Calculated properties

Ga2O3 (amorphous), O atom (neighbours Ga at 1.88 Å (which has 4 O), Ga at 1.93 Å (4 O), Ga at 1.94 Å (5 O); 2.36 Å from the defect) at an O vacancy (charge 0; the missing O was bonded to 3 Ga; nearest metals Ga at 1.5 Å, Ga at 1.6 Å, Ga at 2.1 Å, Ga at 3.2 Å and Ga at 3.4 Å) by r²SCAN with a full core hole (remark: such values missed their lab check; a learned potential made the glass) => defect-induced shift of the same atom's O K-edge onset -0.51 eV, O K-edge XAS spectral centroid relative to that of the same atom in the absence of the defect -0.06 eV
LiF bulk phase [Fm-3m], etch reaction LiF(s) + Hdmae(g) → Li(dmae)(g) + HF(g) (dmae = 2-dimethylaminoethoxide) by ωB97M-V//r²SCAN+rVV10 (remark: only r2SCAN+rVV10 has a lab check's verdict) => total reaction energy per atom removed 3.29 eV
amorphous Ta2O5, one triplet O2 molecule, at one cell's bottleneck, centred 2.19 Å from the nearest atom of the undisturbed glass, closest contact O to O 2.29 Å by PBE0-D3(BJ) on r²SCAN+rVV10 geometries (remark: not checked against measurements; a learned potential made the glass; bonds of the glass change; the search can miss sites where the gas takes an electron or reacts; the gas only turns or shifts at the saddle; the top is approximate, as no saddle converged) => permeation energy barrier ΔE_perm (top of the easiest pathway through the glass, with the free gas as zero) 2.32 eV, percolation barrier for diffusion through the glass, measured from the deepest site 2.09 eV
bare TiN(100), N atom (in C9H24N3Zr; bonded to 2 C and Zr) of the adsorbed product of the step Zr(NEtMe)4 → Zr(NEtMe)3* + NEtMe*, coverage 0.86 per nm² by RPBE ΔSCF on r²SCAN+rVV10 geometries (remark: its lab check passed, but had no case like this; the product may have lower forms; the hole is probably overscreened in this small cell) => N 1s core-level binding energy relative to E_F (calibrated against one experimental peak) 398.78 eV, N 1s CLS relative to the substrate component 1.56 eV
lead-doped 4H-SiC (P6_3mc) containing 3.0×10²¹ cm⁻³ of substitutional Pb_C (6.25% of that sublattice), periodic array of neutral dopants, site beside 4 Si (hexagonal), at the undoped r2SCAN lattice, site symmetry 3m, no spin-orbit coupling by LAK on r²SCAN geometries (remark: not checked against measurements; the structure may be peculiar to so small a cell; another form is close in energy, and other methods may prefer it; the doped cell is a semimetal) => computed centroid of the second-lowest in-gap impurity band, measured from the valence band maximum 1.36 eV, computed bottom of the second impurity band from the bottom of the gap, referenced to the valence band maximum 0.99 eV, computed top of the second-lowest impurity band in the gap above the valence band edge 1.73 eV, occupation of the second in-gap impurity band counted up from the lowest 100 %, Pb weight of the second-lowest in-gap impurity band 32 %, Pb-neighbor share of the second-lowest in-gap impurity band 22 %
reaction HfCpNCl2* + H* → HfCpNCl* + HCl* on Hf/N-terminated HfN(100) by harmonic transition-state theory on optB88-vdW//rev-vdW-DF2 (remark: the same calculation in rev-vdW-DF2 missed its lab check on barriers; freeing the products takes more than this barrier; only an estimate, as no saddle converged; a reactant or product has no intact minimum) => base-10 logarithm of the per-site forward rate constant in s⁻¹ at 200 °C and unit coverages -11.4, base-10 logarithm of the per-site forward rate constant in s⁻¹ at 300 °C and unit coverages -7.2, base-10 logarithm of the per-site forward rate constant in s⁻¹ at 400 °C and unit coverages -4.3
hydroxylated monoclinic HfO2(-111), with 2.3 terminal OH and 2.3 bridging OH per nm², C atom (in C11H19O2; bonded to 4 C; one of 2 alike) of reacted 2,2,6,6-tetramethyl-3,5-heptanedione (enol) (split into C11H19O2 (on Hf) and H (on O)), coverage 0.57 per nm² by r²SCAN ΔSCF on r²SCAN+rVV10 geometries (remark: not checked against measurements; other products may be lower) => core-level C 1s binding-energy shift (relative to C bonded to 4 C in gaseous Hthd, a mean over 2 such atoms) -0.31 eV, initial-state part of the C 1s shift (relative to C bonded to 4 C in gaseous Hthd, a mean over 2 such atoms) 0.63 eV, final-state (screening) part of the C 1s shift (relative to C bonded to 4 C in gaseous Hthd, a mean over 2 such atoms) -0.94 eV
amorphous In-Zn oxide (In:Zn = 2:1), In atom (bonded to 5 O; 3.67 Å from the defect) at an O vacancy with one H 2.7 Å away (charge -1; as H on metal; the missing O was bonded to 3 In and 1 Zn; the metals nearest to the vacant site are In at 1.5 Å, In at 2.1 Å, Zn at 2.2 Å, In at 2.4 Å and In at 3.7 Å) by HSE06 on r²SCAN geometries (remark: such values missed their lab check, which had only other elements; a learned potential made the glass; it may ionize in a larger cell; metals trap two of the electrons, and in HSE06 such forms are almost never as stable as charge +1) => nuclear quadrupole interaction constant C_Q(¹¹⁵In) 229 MHz
bare alpha-Al2O3 (0001), O atom (in Cl2OW; bonded to W) of reacted WOCl4 (split into Cl2OW (on Al and O) and 2 × Cl (on Al)), coverage 0.73 per nm² by r²SCAN ΔSCF on r²SCAN+rVV10 geometries (remark: not checked against measurements; other products may be lower) => initial-state term of ΔE_B(O 1s) relative to O attached to W in WOCl4 gas -1.24 eV
reactant complex of the gas-phase abstraction Pt(MeCp)(CH3)3 + CF3 → Pt(cyclo[C(CH2)CHCHCHCH])(CH3)3 + CHF3, doublet by ωB97X-D3(BJ) => C-H internuclear distance for the bond broken in going from reactants to products 1.10 Å, Mayer bond order of the reaction's scissile C–H bond 0.96, C–H separation for the bond created by the reaction 3.98 Å, C-H Mayer bond order (bond formed by the reaction) 0.00
polar orthorhombic ZrO2 (space group 29) with cation-site Ho at 6.25% and compensating O vacancies on 1.56% of the O sublattice, stress-free, one quasi-random Zr30Ho2O63 cell by r²SCAN (remark: not checked against measurements) => a-axis length 5.296 Å, cell length b 5.088 Å, c-axis lattice parameter 5.125 Å
bare Si(100) slab with p(2×2) dimer buckling, etch step CF3I(g) → CF3 (on 1 Si) + I (on 1 Si) (CF3I breaking its C-I bond), 1.18 nm² cell by r²SCAN+rVV10 (remark: so low a frequency is only rough) => lower bound on the magnitude of the TS imaginary frequency 117 cm^-1
a-InZnO (In:Zn = 1:2), O atom (bonded to 1 In and 3 Zn; 3.69 Å from the defect) at interstitial H (charge +1; as a hydroxyl; nearest metals Zn at 2.2 Å, Zn at 2.5 Å, In at 2.6 Å, In at 2.6 Å and In at 2.8 Å) by HSE06 on r²SCAN geometries (remark: such values missed their lab check; a learned potential made the glass) => ¹⁷O QCC (C_Q) 2.13 MHz
HfZrO4 [Pc], C on O's site next to La on Zr's site, polar orthorhombic phase, Hf and Zr in alternate (001) planes, charge +1, on the O site with 2 Hf at 2.13 to 2.25 Å and 2 Zr at 2.13 to 2.26 Å, atom: C with 2 O at 1.50 to 1.52 Å, 2 Hf at 2.15 to 2.38 Å, 1 Zr at 2.47 Å and 1 La at 2.76 Å, part of the defect by r²SCAN => ground-state Bader charge of C -0.14 e
gaseous Mg(OH)(OiPr), name: hydroxo(isopropoxo)magnesium by binary-encounter-Bethe (BEB) theory on G0W0 levels//ωB97X-D3(BJ) (remark: not checked against measurements) => total electron-impact ionization cross section at 70 eV 15.6 Å², total electron-impact ionization cross section at 100 eV 15.2 Å², total electron-impact ionization cross section at 200 eV 12.2 Å², total electron-impact ionization cross section at 500 eV 7.23 Å², total electron-impact ionization cross section at 1000 eV 4.40 Å²
amorphous mixed oxide of indium, gallium and zinc in the atomic proportions 2:1:2, O vacancy (charge +2) by r²SCAN (remark: not checked against measurements; a learned potential made the glass; with the core hole its sign may differ; some sites include a lasting rearrangement of the glass) => 1σ scatter of initial-state O 1s core-level binding-energy shifts over 31 sites, each averaged over the O within 4 Å of the defect, with respect to the same atoms in the defect-free structure 0.15 eV